Computed values

the reaction Ru(tmm)(CO)3* → Ru(CO)3* + tmm* on Al-terminated RuAl(100), tmm: trimethylenemethane; rev-vdW-DF2 (remark: this method puts whole depositions too far uphill); reaction energy for separately adsorbed reactants and products: -2.79 eV